Calculated properties

formula  space group  system  method  remark  result
Rh2PtInB  P4/mmm, tetragonal  using the Rh2NiInB cell parameters  OFR2  doubtful: the average over energy may be far from the value at the Fermi level itself, and can even change the other way  density of states within about 0.2 eV of the Fermi level 0.202 states/eV per atom
ScZr3  Pmm2  -  GGA-PBEsol  doubtful: the average over energy may be far from the value at the Fermi level itself, and can even change the other way  density of states within about 0.2 eV of the Fermi level 0.945 states/eV per atom; mean Fermi velocity 2.533 10⁵ m/s
La5Ag  P4/mmm, tetragonal  +1% biaxial strain parallel to (110)  HSE12s  -  density of states within about 0.2 eV of the Fermi level 1.444 states/eV per atom; energy relative to the unstrained cell 0.877 meV/atom; mean in-plane stress, positive in tension 0.387 GPa
Cd2ScZn  F-43m, cubic  -  GGA-PBEsol  -  density of states within about 0.2 eV of the Fermi level 0.366 states/eV per atom; mean Fermi velocity 6.888 10⁵ m/s; shear modulus (Hill average) 31.45 GPa; Young's modulus (Hill average) 83.39 GPa; elastic constant C11 99.41 GPa; elastic constant C12 69.85 GPa
ZrMoZn4  F-43m, cubic  -0.5% biaxial strain parallel to (111)  LDA  -  density of states within about 0.2 eV of the Fermi level 0.465 states/eV per atom; energy relative to the unstrained cell 0.669 meV/atom; mean in-plane stress, positive in tension -1.619 GPa
trichromium silicide  Pm-3n, cubic  -  OFR2  -  density of states within about 0.2 eV of the Fermi level 0.675 states/eV per atom
W2VMoC4  R3m  -  HSE  -  density of states within about 0.2 eV of the Fermi level 0.478 states/eV per atom
NbRh  P2/m, monoclinic  at p = 6 GPa  HSE  -  density of states within about 0.2 eV of the Fermi level 0.761 states/eV per atom
OsB  P-6m2  -  MS2  -  density of states within about 0.2 eV of the Fermi level 0.258 states/eV per atom; mean Fermi velocity 7.547 10⁵ m/s; Drude plasma energy (mean over directions) 6.525 eV; Drude plasma energy (in the basal plane) 7.139 eV; Drude plasma energy (along c) 5.078 eV; resistivity times mean free path, ρλ (mean over directions) 9.926 10⁻¹⁶ Ω m²
Y3NiIn2Al3  P-62m  -  HSEsol  -  density of states within about 0.2 eV of the Fermi level 0.246 states/eV per atom
ScPt2Zn  I4/mmm  -1.5% uniaxial strain along [100]  GGA-PBEsol  -  density of states within about 0.2 eV of the Fermi level 0.292 states/eV per atom; mean Fermi velocity 7.377 10⁵ m/s; energy relative to the unstrained cell 1.516 meV/atom; uniaxial stress, positive in tension -1.938 GPa
ScHfN2  R-3m, rhombohedral  -  LDA  -  density of states within about 0.2 eV of the Fermi level 0.226 states/eV per atom; mean Fermi velocity 8.567 10⁵ m/s
CsCl-type ruthenium monosilicide  Pm-3m, cubic  -1.2% [111] uniaxial strain  WC  -  density of states within about 0.2 eV of the Fermi level 0.112 states/eV per atom
WCuAl  Imma  on the lattice of TaCuAl  r²SCAN  -  density of states within about 0.2 eV of the Fermi level 0.310 states/eV per atom; Drude plasma energy (mean over directions) 3.122 eV; resistivity times mean free path, ρλ (mean over directions) 24.36 10⁻¹⁶ Ω m²
rock-salt GaP  Fm-3m  -  LDA  -  density of states within about 0.2 eV of the Fermi level 0.523 states/eV per atom; mean Fermi velocity 8.537 10⁵ m/s; energy relative to the zinc blende structure 346.7 meV/atom
WSiC2  Pmc2_1, orthorhombic  -  LDA  -  density of states within about 0.2 eV of the Fermi level 0.315 states/eV per atom
Ta4MoW5  P4/mmm, tetragonal  -  WC  -  density of states within about 0.2 eV of the Fermi level 0.514 states/eV per atom
CrSnO2  P6_3/mmc, hexagonal  -  TASK  -  density of states within about 0.2 eV of the Fermi level 0.096 states/eV per atom; spin polarisation near the Fermi level 7.63 %; largest spin moment on one atom 3.149 μB
CaMgZn  I4mm, tetragonal  using the CaMgCu cell parameters  GGA-PBEsol  -  density of states within about 0.2 eV of the Fermi level 0.508 states/eV per atom; mean Fermi velocity 6.139 10⁵ m/s; Drude plasma energy (mean over directions) 5.700 eV; Drude plasma energy (in the basal plane) 5.735 eV; Drude plasma energy (along c) 5.629 eV; resistivity times mean free path, ρλ (mean over directions) 11.98 10⁻¹⁶ Ω m²
Cu3AsSe4  I-42m  +1.6% uniaxial strain along [001]  LDA  -  density of states within about 0.2 eV of the Fermi level 0.338 states/eV per atom; energy relative to the unstrained cell 0.755 meV/atom; uniaxial stress, positive in tension 0.732 GPa
ZnRh2  Fd-3m  -  GGA-PBEsol  -  density of states within about 0.2 eV of the Fermi level 1.118 states/eV per atom; shear modulus (Hill average) 47.91 GPa; Young's modulus (Hill average) 132.7 GPa; elastic constant C11 227.1 GPa; elastic constant C12 173.3 GPa; elastic constant C44 70.54 GPa
Hf3C2N  P-3m1  +3.6% shear strain between [0001] and [1-100]  r2SCAN+SOC  -  density of states within about 0.2 eV of the Fermi level 0.148 states/eV per atom; energy relative to the unstrained cell 9.916 meV/atom; shear stress 7.401 GPa
Ni3In  P63/mmc  +4.5% biaxial strain in the (11-20) plane, other dimensions held  HISS  -  density of states within about 0.2 eV of the Fermi level 0.320 states/eV per atom; spin polarisation near the Fermi level -15.30 %; largest spin moment on one atom 0.943 μB
Hf2Ru6B  Fm-3m, cubic  using the Nb2Ru6B cell parameters  GGA-PBEsol  -  density of states within about 0.2 eV of the Fermi level 1.144 states/eV per atom